DFT results

At the r²SCAN ΔSCF on r²SCAN+rVV10 geometries level, a C atom (in C6H5CoO; bonded to H, 2 C and Co; one of 5 alike) of reacted CoCp(CO)2 (split into C6H5CoO (on Ru) and CO (on Ru)) on bare Ru(0001) (coverage 0.99 per nm²) (remark: not checked against measurements; other products may be lower) shows a core-level C 1s binding-energy shift (relative to C bonded to H, 2 C and Co in gaseous CoCp(CO)2, after adding the adsorbate-free surface's work function) of -1.75 eV, an initial-state part of the C 1s shift (relative to C bonded to H, 2 C and Co in gaseous CoCp(CO)2, after adding the adsorbate-free surface's work function) of 0.52 eV and a final-state (screening) part of the C 1s shift (relative to C bonded to H, 2 C and Co in gaseous CoCp(CO)2, after adding the adsorbate-free surface's work function) of -2.27 eV.
At the PBEsol ΔSCF on r²SCAN+rVV10 geometries level, a C atom (bonded to O and Mo, and to 3 W of the surface; one of 3 alike) of intact adsorbed Mo(CO)6 on W(110) (clean surface) (0.88 nm⁻² coverage) (remark: not checked against measurements; at best metastable, as a reacted form is lower) shows a C 1s core-level shift (work function of the adsorbate-free surface added) with respect to C bound to O and Mo in gaseous molybdenum hexacarbonyl of -3.69 eV.
According to HSE06 ΔSCF on r²SCAN+rVV10 geometries, a C atom (bonded to 3 H and C; one of 2 alike) of intact adsorbed ZnEt2 on NH$_2$- and NH-covered beta-phase Si$_3$N$_4$(0001) (6.0 and 6.0 per nm², respectively) (0.67 nm⁻² coverage) (remark: not checked against measurements) has a core-level C 1s binding-energy shift (relative to C bonded to 3 H and C in gaseous ZnEt2) of -1.78 eV.
According to PBEsol ΔSCF on r²SCAN+rVV10 geometries, a C atom (in C7H18NSi, which has no bond to the surface; bonded to 3 H and Si; C-Si 1.85 Å; one of 2 alike) of reacted trimethyl(pyrrolidino)silane (turned into C7H18NSi (with H from the slab, with no bond to the surface)) on TiN(111), with a full layer of O in the places of the next N, and H on one O in three (coverage 1.08 per nm²) (remark: not checked against measurements; an idealized termination; other products may be lower; the hole is probably overscreened in this small cell; a charge-transfer final state, so the main line may lie higher) has a core-level C 1s binding-energy shift (relative to C bonded to 3 H and Si in gaseous SiMe3(NC4H8), after adding the adsorbate-free surface's work function) of -0.29 eV.
At the r²SCAN ΔSCF on r²SCAN+rVV10 geometries level, a C atom (in C9H24HfN3; bonded to 3 H and N; one of 3 alike) of the adsorbed product of the step O-H* + Hf(NEtMe)4 → O-Hf(NEtMe)3* + HNEtMe on silanol-terminated SiO$_2$ (α-cristobalite, (101) face) with 4.9 single ≡Si–OH sites per nm² (0.61 nm⁻² coverage) (remark: not checked against measurements; the product may have lower forms) shows a ΔBE(C 1s) relative to C bonded to 3 H and 1 N in Hf(NEtMe)4(g) of -0.19 eV, a ΔBE_initial-state(C 1s) vs. C bonded to 3 H and N in Hf(NEtMe)4(g) of 0.40 eV and a C 1s core-level shift (final-state part only) vs. C bonded to 3 H and N in gas-phase tetrakis(ethylmethylamino)hafnium of -0.59 eV.
At the HSE06 ΔSCF on r²SCAN+rVV10 geometries level, a C atom (bonded to 3 H and Si; one of 2 alike) of intact adsorbed SiMe2(NMe2)2 on hydroxylated monoclinic ZrO$_2$($\bar{1}$11) surface (4.5 bridging OH/nm²) (0.75 nm⁻² coverage) (remark: not checked against measurements; a bond of the surface opens) shows a C 1s XPS chemical shift vs. C bonded to 3 H and one Si in gas-phase BDMADMS of 0.01 eV.
According to r²SCAN ΔSCF on r²SCAN+rVV10 geometries, a C atom (bonded to 3 H and N; one of 4 alike) of intact adsorbed SiMe2(NMe2)2 on Mo(110)-(2×1) with 0.5 ML of O in threefold hollow sites (0.89 nm⁻² coverage) (remark: not checked against measurements) has a work-function-corrected C 1s BE shift (adsorbate-free surface Φ added) relative to C bonded to 3 H and N in gas-phase Me2Si(NMe2)2 of -0.58 eV, an initial-state part of the C 1s shift (relative to C bonded to 3 H and N in gaseous SiMe2(NMe2)2, after adding the adsorbate-free surface's work function) of 1.55 eV and a final-state (screening) part of the C 1s shift (relative to C bonded to 3 H and N in gaseous SiMe2(NMe2)2, after adding the adsorbate-free surface's work function) of -2.13 eV.
At the r²SCAN ΔSCF level, a complex of an interstitial hydrogen atom and carbon replacing nitrogen ($\mathrm{H_{i}}$–$\mathrm{C_{N}}$) in zinc-blende BN (charge 0, atom: C with 1 H at 1.07 Å and 4 B at 1.56 to 1.69 Å, part of the defect) (remark: such values missed their lab check) shows a C 1s XPS chemical shift vs. C on the N site (q = -1) of 2.84 eV, a C 1s BE shift due to initial-state effects, relative to the C-on-N defect at q = -1 of 2.92 eV and a final-state relaxation contribution to the C 1s BE shift (reference: C on the N sublattice at charge -1) of -0.08 eV.
According to HSE06 ΔSCF on r²SCAN+rVV10 geometries, a C atom (bonded to 2 H, C and S) of intact adsorbed EtSH on amorphous InGaZnO4 with 6.9 OH per nm² (coverage 0.86 per nm²) (remark: not checked against measurements; one small patch, and a learned potential made the glass; the surface is metastable, as it has a lower form) has a core-level C 1s binding-energy shift (relative to C bonded to 2 H, C and S in gaseous EtSH) of -0.67 eV.
According to PBEsol ΔSCF on HSE06 geometries, a C atom (bonded to 3 Si at 1.78 to 1.79 Å; 0.0 Å from the defect's centre; 0.8 Å into the 4H-SiC from the interface at the C face (000-1) of 4H-SiC) at a C dangling bond (backed by three Si) (charge -1; 0.8 Å into the 4H-SiC from the interface at the C face (000-1) of 4H-SiC) in a stack of SiO2 on the polar faces of 4H-SiC (remark: atoms' shifts narrowly missed their lab check; one small model of the interface) has a C 1s chemical shift relative to the same atom in the absence of the defect of -2.19 eV, a C 1s core-level shift in the initial-state approximation, with respect to the same atom in the absence of the defect of -1.75 eV and a final-state contribution to the C 1s core-level shift relative to the same atom without the defect of -0.44 eV.
According to r²SCAN ΔSCF on r²SCAN+rVV10 geometries, a C atom (bonded to H, 2 C and Co; one of 5 alike) of intact adsorbed CoCp(CO)2 on OH-terminated m-HfO$_2$($\bar{1}$11) (terminal OH: 2.3 nm⁻², bridging OH: 2.3 nm⁻²) (0.76 nm⁻² coverage) (remark: not checked against measurements; a bond of the surface opens; less sure, as electrons probably drifted into a level that the hole pulls down) has a core-level C 1s binding-energy shift (relative to C bonded to H, 2 C and Co in gaseous CoCp(CO)2) of -1.11 eV and a final-state (screening) part of the C 1s shift (relative to C bonded to H, 2 C and Co in gaseous CoCp(CO)2) of -1.17 eV.
At the RPBE ΔSCF on r²SCAN+rVV10 geometries level, a C atom (in CH3; bonded to 3 H, and to Si and Ti of the surface) of reacted GaMe3 (split into C2H6Ga (on Si and Ti) and CH3 (on Si and Ti)) on TiSi$_2$(001) (Strukturbericht C54, clean surface) (0.64 nm⁻² coverage) (remark: not checked against measurements; the thin slab distorts; the surface is metastable, as it has a lower form; other products may be lower) shows a C 1s core-level shift relative to C bonded to 3 H and Ga in gas-phase GaMe3, with the work function of the adsorbate-free surface added of -1.49 eV.
According to PBEsol ΔSCF on r²SCAN+rVV10 geometries, a C atom (bonded to 3 H and O) of intact adsorbed SiMe3(OMe) on Ir(111) (clean surface) (0.98 nm⁻² coverage) (remark: not checked against measurements) has a core-level C 1s binding-energy shift (relative to C bonded to 3 H and O in gaseous SiMe3(OMe), after adding the adsorbate-free surface's work function) of -0.95 eV.
According to r²SCAN ΔSCF on r²SCAN+rVV10 geometries, a C atom (bonded to 2 H, C and Al, and to Ru of the surface; C-C 1.53 Å, C-Al 2.20 Å, C-surface Ru 2.32 Å) of intact adsorbed AlEt3 on bare, unpassivated (110) RuAl (1.00 nm⁻² coverage) (remark: not checked against measurements) has a core-level C 1s binding-energy shift (relative to C bonded to 2 H, C and Al in gaseous AlEt3, after adding the adsorbate-free surface's work function) of -0.56 eV, an initial-state part of the C 1s shift (relative to C bonded to 2 H, C and Al in gaseous AlEt3, after adding the adsorbate-free surface's work function) of 2.12 eV and a final-state (screening) part of the C 1s shift (relative to C bonded to 2 H, C and Al in gaseous AlEt3, after adding the adsorbate-free surface's work function) of -2.68 eV.
According to r²SCAN ΔSCF on r²SCAN+rVV10 geometries, a C atom (bonded to 3 H and Al; one of 2 alike) of intact adsorbed AlMe2(OiPr) on p(2×2) asymmetric-dimer reconstruction of clean Si(100) (0.85 nm⁻² coverage) (remark: not checked against measurements; at best metastable, as a reacted form is lower) has a C 1s binding energy shift relative to C bonded to 3 H and Al in gas-phase AlMe2(OiPr) of -1.27 eV, an initial-state part of the C 1s shift (relative to C bonded to 3 H and Al in gaseous AlMe2(OiPr)) of 0.30 eV and a final-state (screening) part of the C 1s shift (relative to C bonded to 3 H and Al in gaseous AlMe2(OiPr)) of -1.57 eV.
According to HSE06 ΔSCF on r²SCAN+rVV10 geometries, a C atom (bonded to H and 2 O) of intact adsorbed HCOOH on Al$_2$O$_3$ (amorphous, 7.2 surface OH per nm²) (0.90 nm⁻² coverage) (remark: not checked against measurements; one small patch, and a learned potential made the glass; the surface is metastable, as it has a lower form; at best metastable, as a reacted form is lower; less sure, as electrons probably drifted into a level that the hole pulls down) has a shift in carbon 1s binding energy from that of carbon bonded to H and 2 O in HCOOH vapour of -0.55 eV.